| Formula | Space group | Functional | Formation energy [eV per atom] |
|---|---|---|---|
| Cu5Pd3Sn3 | Cm | DFT-r2SCAN | -0.18 |